DFT results

With r²SCAN, we obtain for Ir on Ga's site in wurtzite GaN (P63mc) a shortest Ir–N separation, defect charge +2 of 1.94 Å, an off-centre displacement of the Ir atom at charge +2 of 0.08 Å, a shortest Ir–N separation, defect charge +1 of 2.00 Å, an off-centre displacement of the Ir atom at charge +1 of 0.11 Å, a shortest Ir–N separation, defect charge 0 of 2.06 Å and an off-centre displacement of the Ir atom at charge 0 of 0.01 Å. Calculations on Ir on B's site in h-BN (P63/mmc) with r2SCAN+rVV10 yield a shortest Ir–N separation, defect charge +2 of 1.89 Å, an off-centre displacement of the Ir atom at charge +2 of 1.21 Å, a shortest Ir–N separation, defect charge +1 of 1.91 Å, an off-centre displacement of the Ir atom at charge +1 of 1.24 Å, a shortest Ir–N separation, defect charge 0 of 1.96 Å and an off-centre displacement of the Ir atom at charge 0 of 1.33 Å. Calculations on Ir at the Si position (IrSi) in β-silicon nitride with r²SCAN (remark: this charge state isn't settled) yield a shortest Ir–N separation, defect charge -1 of 1.96 Å and an off-centre displacement of the Ir atom at charge -1 of 0.35 Å.